Task: estimate the PBEsol result for ordered Ta$_{0.25}$Nb$_{0.75}$C (Cmmm).
Answer: magnetic moment 0.00 μB per atom

Task: estimate the HSE06 result for GaO$_{56}$Y$_{15}$Zr$_{16}$ (R-3m).
Answer: calculated band gap with spin-orbit coupling 4.12 eV

Task: estimate the DD-r²SCANH with spin-orbit coupling result for SrCu2O2 (I41/amd).
Answer: calculated band gap 3.45 eV
Experiment gives it an optical gap of 3.3 eV (tetragonal, direct, approximate).

Q: What does r²SCAN give for cubic Ni4UZn (F-43m, cubic)?
A: The elongation of the equilibrium shape is 1, the flatness of the equilibrium shape is 1, the mean surface energy of the equilibrium shape is 1.98 J/m², the formation energy of a 5 nm particle is -0.062 eV per atom and the sphericity of the equilibrium shape is 0.98.